First-principles data

compound, space group, case, functional, remark, result
B2 TiCo, -, ISPIN = 1, r2SCAN, -, crystallographic density Dx 6.90 g/cc; E_coh 4.95 eV/atom; D(EF) 1.413 per eV per atom
Mg2Sn2As3P, C2, -, r²SCAN+rVV10, -, mean atomic volume 26.7 Å³/atom
LaTeCl, Pnma, S substituting for Cl, "r²SCAN+rVV10, against HSE06's band edges", -, "acceptor transition level of the dopant relative to the valence-band maximum 0.22 eV; min(ET − EV, EC − ET) for the deepest defect level 0.22 eV"
CaLa3Al6Th2O18, P321, (10-14) surface, r²SCAN+U, -, surface formation energy 1.39 J/m^2
CuZn2ScS4, I-42m, -, HSE06, -, mean atomic volume 20.6 Å³/atom
ZnPtO3, R-3, (0001) face, r2SCAN, -, surface formation energy 0.49 J/m^2
Ta5Au4C3, P3m1, -, r2SCAN, -, enthalpy of formation -0.44 eV/atom
Rh8Cu3, R-3m, -, r2SCAN, -, net magnetic moment μ 0.00 μ_B/atom
Mg2Ni2Zn, I4/mmm, -, r2SCAN, -, bulk modulus B0 82 GPa
NiAuGa4, P4/mmm, -, r2SCAN, -, bulk modulus B0 108 GPa
SrCaYTaO6, P-1, (110) face, r2SCAN, -, surface formation energy 1.24 J/m^2
Mg3Al2Ge3As8, I-43m, -, PBEsol, -, enthalpy of formation -0.24 eV/atom
K12SiTe3F10, R-3m, (10-110) face, r2SCAN, about 0.3 eV less on a face of like energy; the crystal distorts in a learned potential, CBM depth below vacuum (semi-local functional) 0.58 eV; IE (semilocal DFT) 3.65 eV
LiMg3InTeSe4, P1, Sb substituting for Te, "the study of a defect (r²SCAN+rVV10, along one configuration coordinate)", -, width of the acceptor-related luminescence band at room temperature 0.38 eV; Huang-Rhys factor of the defect 17.2
Sr4Ag3As4, P6_3/mmc, -, r2SCAN, -, crystallographic density Dx 5.56 g/cc; energy relative to the most stable decomposition products 39 meV atom⁻¹; E_coh 3.43 eV/atom; D(EF) 0.34 per eV per atom
Li2Ba2Sr2Sc2HfO8Te2, I4/mmm, -, r2SCAN, -, modulus of rigidity (G) 59 GPa; elastic modulus 144 GPa